First-principles data

At the r2SCAN+rVV10 level, La$_2$Si$_2$O$_7$(001) on top of WC(10-10) (remark: this method missed its lab check) shows an out-of-plane ε$_∞$ of the film of 3.27.